Computed values

Within SevenNet-0 (machine-learned potential), Mg3Y2LuN3O3 (C2/m) is found to have a formation energy of -2.10 eV per atom. UCu2Ge2 (I4/mmm) was studied in LDA (remark: doubtful: it includes the strain energy of another functional's geometry), where its formation energy equals -0.12 eV per atom. Within MACE-MPA-0 (machine-learned potential), Ti3PO2 (P-3m1) (remark: doubtful: it relaxed to a cell whose proportions differ from the given one's by over 8%) is found to have a formation energy of -1.95 eV per atom. C4Br6 (C2/m) was studied in PBEsol+D3(BJ) (remark: doubtful: it includes the strain energy of another functional's geometry), where its formation energy equals 0.26 eV per atom. Within r²SCAN, PtC2O4 (P21/c) (remark: doubtful: it includes the strain energy of another functional's geometry) is found to have a formation energy of -0.87 eV per atom. Zn3HfRh8 (P3m1) was studied in r2SCAN+SOC, where its formation energy equals -0.18 eV per atom. CaMgHg2Al2 (P-3m1) was studied in r²SCAN, where its formation energy equals -0.27 eV per atom. Within r²SCAN, ZnCdGe2P3As (P1) is found to have a formation energy of -0.20 eV per atom.